DFT results

crystal & functional & remark & shortest adsorbate-surface Rh-Rh bond length [Å] & closest C(ads)–Rh(surf) contact [Å] & closest H(ads)–Rh(surf) contact [Å] & closest P(ads)–Rh(surf) contact [Å] & length of the Rh–C bond in the adsorbed state [Å] & length of the C–H bond in the adsorbed state [Å] \\
\hline
Rh(CH₃)(PF₃)₂* on Rh(211) & rev-vdW-DF2 & some starts fell apart, so it may be short-lived & 2.66 & 2.23 & 1.89 & 2.25 & 2.17 & 1.20 \\